First-principles data

Compound	Symmetry	Functional	Result
KYbSiS4	P21, no. 4	PBE0	Yb spin magnetic moment ms 0.96 μ_B
LiYbW2O8	P2/c, no. 13	HSEsol	Yb spin magnetic moment ms 0.98 μ_B
YbVO4	I41/amd, no. 141	RPBE	Yb spin magnetic moment ms 0.79 μ_B
YbFe2O4	R-3m, no. 166	PBE	Yb spin magnetic moment ms 0.46 μ_B; Fe spin magnetic moment ms 3.32 μ_B; O spin magnetic moment ms 0.16 μ_B